{"formula": "amorphous In-Ga-Zn oxide (In:Ga:Zn = 3:2:1)", "case": "O atom (bonded to 2 In and 1 Ga; to 3 In and 1 Ga without the defect; 3.86 Å from the defect) at an O vacancy (charge 0; the missing O was bonded to 3 In; nearest metals In at 1.9 Å, In at 1.9 Å, In at 2.5 Å, In at 3.0 Å and Ga at 3.4 Å)", "xc": "LAK on r2SCAN geometries", "remark": "such values missed their lab check; a learned potential made the glass", "quadrupole coupling C_Q of ¹⁷O [MHz]": 5.54}
{"formula": "amorphous In-Ga-Zn-O (In:Ga:Zn = 2:1:2)", "case": "O atom (bonded to 3 In and 1 Zn; 2.74 Å from the defect) at an O vacancy (charge +2; the missing O was bonded to 1 In and 3 Zn; nearest metals Zn at 1.9 Å, Zn at 2.4 Å, Zn at 2.4 Å, In at 2.6 Å and Zn at 3.1 Å)", "xc": "HSE06 on r2SCAN geometries", "remark": "such values missed their lab check; a learned potential made the glass", "quadrupole coupling C_Q of ¹⁷O [MHz]": -2.93}
{"formula": "amorphous In-Zn oxide (In:Zn = 1:5)", "case": "O atom (bonded to 4 Zn; 3.37 Å from the defect) at two interstitial H from a split H2 (charge 0; as one H on metal and a hydroxyl; the metals nearest to either H are Zn at 1.6 Å, Zn at 2.4 Å, Zn at 2.5 Å, In at 2.6 Å and In at 2.7 Å)", "xc": "r2SCAN", "remark": "such values missed their lab check; a learned potential made the glass; includes a lasting rearrangement of the glass", "quadrupole coupling C_Q of ¹⁷O [MHz]": -1.80, "field-gradient asymmetry η": 0.44}
{"formula": "amorphous InGaZnO4 (cooled at 3 K/ps)", "case": "O atom (bonded to 2 In and 2 Zn at 1.96 to 2.20 Å), defect-free, quenched sample 6", "xc": "r2SCAN with semicore states", "remark": "such values missed their lab check; a learned potential made the glass", "quadrupole coupling C_Q of ¹⁷O [MHz]": 3.51}
{"formula": "amorphous In-Ga oxide (In:Ga = 1:2)", "case": "O atom (bonded to 1 In and 2 Ga at 1.85 to 2.11 Å) (the lower in coupling of 2 such), defect-free, quenched sample 5", "xc": "LAK on r2SCAN geometries", "remark": "such values missed their lab check; a learned potential made the glass", "quadrupole coupling C_Q of ¹⁷O [MHz]": 5.11}
{"formula": "a-In-Ga-O (cation ratio In:Ga = 2:1)", "case": "O atom (bonded to 2 In and 2 Ga; 3.05 Å from the defect) at interstitial H (charge -1; as H on metal; nearest metals Ga at 1.7 Å, In at 1.9 Å, In at 2.9 Å, In at 3.2 Å and Ga at 3.6 Å)", "xc": "r2SCAN", "remark": "such values missed their lab check; a learned potential made the glass; usually not the lowest form at this charge", "quadrupole coupling C_Q of ¹⁷O [MHz]": -1.87, "field-gradient asymmetry η": 0.74}
{"formula": "amorphous In-Ga oxide (In:Ga = 1:5)", "case": "O atom (bonded to 3 Ga; 1.87 Å from the defect) at interstitial H (charge -1; as a hydroxyl; nearest metals Ga at 2.5 Å, Ga at 2.5 Å, Ga at 2.6 Å, Ga at 2.6 Å and Ga at 3.0 Å)", "xc": "HSE06 on r2SCAN geometries", "remark": "such values missed their lab check; a learned potential made the glass; metals trap two of the electrons, and in HSE06 such forms are almost never as stable as charge +1", "quadrupole coupling C_Q of ¹⁷O [MHz]": 3.65}
{"formula": "a-In-Ga-O (cation ratio In:Ga = 1:1)", "case": "O atom (bonded to 2 In and 1 Ga; 3.05 Å from the defect) at an O vacancy (charge 0; the missing O was bonded to 1 In and 2 Ga; nearest metals Ga at 1.5 Å, In at 1.6 Å, Ga at 2.6 Å, Ga at 3.3 Å and In at 3.4 Å)", "xc": "r2SCAN", "remark": "such values missed their lab check; a learned potential made the glass", "quadrupole coupling C_Q of ¹⁷O [MHz]": 4.90, "field-gradient asymmetry η": 0.14}
{"formula": "a-Ga-Zn-O (cation ratio Ga:Zn = 5:1)", "case": "O atom (bonded to 2 Ga and 1 Zn; 1.62 Å from the defect) at interstitial H (charge +1; as a hydroxyl; nearest metals Ga at 2.4 Å, Ga at 2.4 Å, Ga at 2.6 Å, Zn at 2.7 Å and Zn at 3.1 Å)", "xc": "HSE06 on r2SCAN geometries", "remark": "such values missed their lab check; a learned potential made the glass", "quadrupole coupling C_Q of ¹⁷O [MHz]": 3.65}
{"formula": "amorphous In-Ga-Zn-O (In:Ga:Zn = 2:3:1)", "case": "O atom (bonded to 2 Ga and 1 Zn; 3.56 Å from the defect) at an O vacancy holding one H (charge +1; as H on metal; the missing O was bonded to 2 Ga and 1 Zn; nearest metals Ga at 1.7 Å, Zn at 2.2 Å, Ga at 2.2 Å, Zn at 2.8 Å and Ga at 3.2 Å)", "xc": "LAK on r2SCAN geometries", "remark": "such values missed their lab check; a learned potential made the glass; includes a lasting rearrangement of the glass", "quadrupole coupling C_Q of ¹⁷O [MHz]": 4.94}
{"formula": "amorphous In-Ga-Zn-O (In:Ga:Zn = 1:2:1)", "case": "O atom (bonded to 1 In, 2 Ga and 1 Zn at 2.00 to 2.19 Å), defect-free, quenched sample 5", "xc": "LAK on r2SCAN geometries", "remark": "such values missed their lab check; a learned potential made the glass", "quadrupole coupling C_Q of ¹⁷O [MHz]": -1.50}
{"formula": "amorphous In-Ga-Zn oxide (In:Ga:Zn = 1:4:1)", "case": "O atom (bonded to 2 Ga and 2 Zn; 3.05 Å from the defect) at interstitial H (charge -1; as a hydroxyl; nearest metals Ga at 2.4 Å, Ga at 2.6 Å, Zn at 2.7 Å, Ga at 2.8 Å and In at 3.0 Å)", "xc": "HSE06 on r2SCAN geometries", "remark": "such values missed their lab check; a learned potential made the glass; it may ionize in a larger cell; metals trap two of the electrons, and in HSE06 such forms are almost never as stable as charge +1", "quadrupole coupling C_Q of ¹⁷O [MHz]": 1.48}
{"formula": "a-In-Ga-O (cation ratio In:Ga = 3:1)", "case": "O atom (bonded to 2 In and 1 Ga; to 3 In and 1 Ga without the defect; 2.11 Å from the defect) at interstitial H (charge +1; as a hydroxyl; nearest metals Ga at 2.5 Å, In at 2.5 Å, In at 2.6 Å, In at 2.6 Å and In at 3.1 Å)", "xc": "HSE06 on r2SCAN geometries", "remark": "such values missed their lab check; a learned potential made the glass", "quadrupole coupling C_Q of ¹⁷O [MHz]": 3.82}
{"formula": "amorphous In-Ga-Zn-O (In:Ga:Zn = 10:1:1)", "case": "O atom (bonded to 3 In and 1 Zn; 3.37 Å from the defect) at an O vacancy holding one H (charge -1; as H on metal; the missing O was bonded to 3 In and 1 Zn; nearest metals In at 2.1 Å, In at 2.1 Å, Zn at 2.2 Å, In at 2.6 Å and Zn at 3.7 Å)", "xc": "HSE06 on r2SCAN geometries", "remark": "such values missed their lab check; a learned potential made the glass; it may ionize in a larger cell; metals trap two of the electrons, and in HSE06 such forms are almost never as stable as charge +1", "quadrupole coupling C_Q of ¹⁷O [MHz]": 3.14}
{"formula": "In₂O₃ (amorphous)", "case": "O atom (bonded to 4 In at 2.09 to 2.39 Å), defect-free, quenched sample 6", "xc": "LAK on r2SCAN geometries", "remark": "such values missed their lab check; a learned potential made the glass", "quadrupole coupling C_Q of ¹⁷O [MHz]": -2.36}
{"formula": "a-Ga-Zn-O (cation ratio Ga:Zn = 1:1)", "case": "O atom (bonded to 1 Ga and 2 Zn; 3.62 Å from the defect) at an O vacancy holding one H (charge +1; as H on metal; the missing O was bonded to 3 Ga; nearest metals Ga at 1.9 Å, Ga at 2.4 Å, Ga at 2.8 Å, Zn at 2.9 Å and Zn at 3.4 Å)", "xc": "HSE06 on r2SCAN geometries", "remark": "such values missed their lab check; a learned potential made the glass", "quadrupole coupling C_Q of ¹⁷O [MHz]": -4.48}
{"formula": "a-Ga-Zn-O (cation ratio Ga:Zn = 2:1)", "case": "O atom (bonded to 2 Ga and 1 Zn; 3.27 Å from the defect) at an O vacancy holding one H (charge -1; as H on metal; the missing O was bonded to 2 Ga and 1 Zn; nearest metals Zn at 1.8 Å, Ga at 1.8 Å, Ga at 2.4 Å, Ga at 3.0 Å and Ga at 3.2 Å)", "xc": "HSE06 on r2SCAN geometries", "remark": "such values missed their lab check; a learned potential made the glass; it may ionize in a larger cell; metals trap two of the electrons", "quadrupole coupling C_Q of ¹⁷O [MHz]": 4.32}
{"formula": "amorphous In-Ga-Zn oxide (In:Ga:Zn = 3:1:1)", "case": "O atom (bonded to 4 In; 3.94 Å from the defect) at interstitial H (charge -1; as H on metal; nearest metals Zn at 1.6 Å, In at 1.9 Å, In at 2.3 Å, Zn at 3.0 Å and Zn at 3.5 Å)", "xc": "r2SCAN", "remark": "such values missed their lab check; a learned potential made the glass; usually not the lowest form at this charge", "quadrupole coupling C_Q of ¹⁷O [MHz]": -1.46, "field-gradient asymmetry η": 0.20}
{"formula": "amorphous Ga2O3", "case": "O atom (bonded to 3 Ga at 1.80 to 1.96 Å), defect-free, quenched sample 8", "xc": "r2SCAN with semicore states", "remark": "such values missed their lab check; a learned potential made the glass", "quadrupole coupling C_Q of ¹⁷O [MHz]": 5.24}
{"formula": "amorphous In-Ga-Zn-O (In:Ga:Zn = 2:1:3)", "case": "O atom (bonded to 3 In at 2.05 to 2.14 Å), defect-free, quenched sample 7", "xc": "r2SCAN with semicore states", "remark": "such values missed their lab check; a learned potential made the glass", "quadrupole coupling C_Q of ¹⁷O [MHz]": 3.49}
{"formula": "amorphous In-Ga-Zn oxide (In:Ga:Zn = 1:3:6)", "case": "O atom (bonded to 1 Ga and 3 Zn; 3.43 Å from the defect) at an O vacancy (charge +2; the missing O was bonded to 1 In and 3 Zn; nearest metals Zn at 2.2 Å, Zn at 2.2 Å, Zn at 2.3 Å, In at 2.4 Å and Zn at 3.0 Å)", "xc": "r2SCAN", "remark": "such values missed their lab check; a learned potential made the glass; includes a lasting rearrangement of the glass; the sign means little, as η is near 1", "quadrupole coupling C_Q of ¹⁷O [MHz]": -2.23, "field-gradient asymmetry η": 0.94}
{"formula": "amorphous In-Ga-Zn-O (In:Ga:Zn = 5:1:3)", "case": "O atom (bonded to 3 In and 1 Zn; 2.49 Å from the defect) at an O vacancy holding one H (charge -1; as H on metal; the missing O was bonded to 4 In; nearest metals In at 1.7 Å, In at 1.8 Å, In at 2.2 Å, In at 2.4 Å and Zn at 3.2 Å)", "xc": "r2SCAN", "remark": "such values missed their lab check; a learned potential made the glass; it may ionize in a larger cell; metals trap two of the electrons, and in HSE06 such forms are almost never as stable as charge +1", "quadrupole coupling C_Q of ¹⁷O [MHz]": 1.88, "field-gradient asymmetry η": 0.45}
{"formula": "amorphous In-Zn oxide (In:Zn = 1:3)", "case": "O atom (bonded to 4 Zn; 3.24 Å from the defect) at an O vacancy with one H 2.2 Å away (charge -1; as H on metal; the missing O was bonded to 1 In and 3 Zn; the metals nearest to the vacant site are Zn at 1.6 Å, In at 1.9 Å, Zn at 2.1 Å, Zn at 2.2 Å and Zn at 3.2 Å)", "xc": "r2SCAN", "remark": "such values missed their lab check; a learned potential made the glass; the structure isn't a minimum in HSE06; it may ionize in a larger cell; metals trap two of the electrons, and in HSE06 such forms are almost never as stable as charge +1", "quadrupole coupling C_Q of ¹⁷O [MHz]": -1.82, "field-gradient asymmetry η": 0.74}
{"formula": "amorphous In-Ga-Zn-O (In:Ga:Zn = 1:1:4)", "case": "O atom (bonded to 1 Ga and 2 Zn at 1.83 to 1.93 Å), defect-free, quenched sample 6", "xc": "r2SCAN with semicore states", "remark": "such values missed their lab check; a learned potential made the glass", "quadrupole coupling C_Q of ¹⁷O [MHz]": 3.54}